{"formula": "Ba₂Y₂Ge₂O", "sg": "I4/mmm", "case": "(100) facet, 11.6 Å film", "xc": "DFT-HSE06", "calculated band-gap energy [eV]": 0.00}
{"formula": "Co4PdNi", "sg": "P3m1", "xc": "DFT-r2SCAN", "density of states within about 0.2 eV of the Fermi energy [states/eV per atom]": 0.683, "spin polarization near the Fermi level [%]": -59.63, "G_Hill [GPa]": 87.54, "Young's modulus E in the Hill approximation [GPa]": 230.3, "single-crystal elastic constant C11 [GPa]": 353.9, "single-crystal elastic constant C12 [GPa]": 165.6}
{"formula": "KHBrI", "sg": "Pm", "case": "point defect Cl_I, 1 in 8", "xc": "PET-OMat-S (machine-learned potential)", "energy of substitution [eV]": -0.96}
{"formula": "rock-salt SnSe", "case": "point defect I_Se, 1 in 16", "xc": "DFT-HSE06", "remark": "doubtful: it includes the strain energy of another functional's geometry", "energy of substitution [eV]": 0.83}
{"formula": "Lu₂TiO₅", "sg": "Cmcm", "case": "(001) facet, 5.1 Å film", "xc": "r2SCAN+D3(BJ)-ATM", "ionisation energy [eV]": 4.44}
{"formula": "GeAsSe", "case": "Te substituting for As in a sheet, 1 in 12", "xc": "DFT-PBEsol", "remark": "doubtful", "energy of substitution [eV]": 0.45}
{"formula": "Sc₂NiAl₄Si₂", "case": "(001)-oriented film, about 9 Å thick (on the ordered crystal's own axes)", "xc": "PBEsol+DMFT", "largest local d moment surviving at long times in the paramagnet [μ_B]": 0.010, "max. d-shell μ_inst [μ_B]": 0.937, "m*/m_band": 1.009}
{"formula": "SbSe₂", "sg": "C2/m", "case": "2D sheet, 1 layer", "xc": "revTPSS", "harmonic mean of the directional hole effective masses [m_e]": 0.303}